DFT results

| formula | symmetry | case | theory | remark | result |
|---|---|---|---|---|---|
| HfZrTiS4Se2 | #8 | - | HSE06+D3 | - | formation energy referenced to the Cm phases of Hf2TiS4Se2 and Zr2TiS4Se2 -0.652 meV atom⁻¹ |
| MgHf2C (11-20) | #160 | 9.8 Å thick film | DFT (PBEsol) | - | electronic DOS in a window of about ±0.2 eV centered on the Fermi energy 0.683 states/eV per atom |
| Hf2TiTaN | #123 | - | HSE06 hybrid DFT | - | electronic DOS in a window of about ±0.4 eV centered on the Fermi energy 0.473 states/eV per atom |
| iron monoboride (FeB) | #63 | Li at the Fe position, on 1 of 12 sublattice sites | mBEEF | doubtful: it includes the strain energy of another functional's geometry | energy of substitution 0.53 eV |
| ZrTi3Au4 | P4mm | Hf substituting for Zr, 1 in 4 | r2SCAN+SOC | - | energy of substitution -0.03 eV |
| Zr4Sb2AsP (11-20) | #164 | 9.6 Å thick film | r2SCAN meta-GGA | - | WF 3.97 eV |
| In2AlAsSb2 (100) | #119 | 4.4 Å thick film | r2SCAN+rVV10 | - | EA 3.86 eV |
| TaFeTe2 | #156 | - | optB86b-vdW | - | electronic DOS in a window of about ±0.2 eV centered on the Fermi energy 0.545 states/eV per atom; avg. Fermi velocity vF 1.834 10⁵ m/s; spin polarization ratio near the Fermi energy -46.93 %; maximum atom-resolved spin moment 0.816 μB |
| SrMg5In2 | #71 | - | mBEEF | - | electronic DOS in a window of about ±0.4 eV centered on the Fermi energy 0.368 states/eV per atom |
| Cu2CdSiSe4 | #39 | - | PET-MAD-S 1.6 (machine-learned potential) | - | bulk modulus 57 GPa |
| V7Co6 | #166 | - | MACE-MPA-0 (machine-learned potential) | - | elastic constant C44 62.97 GPa; Voigt-Reuss-Hill Poisson ratio ν_VRH 0.317; vL (polycrystal) 6.197 km s⁻¹; speed of sound (shear waves, polycrystal) 3.207 km s⁻¹; θD from the mean sound velocity 467.9 K |
| Pd2B (110) | #58 | 3.5 Å thick film | MGGAC | - | WF 4.51 eV |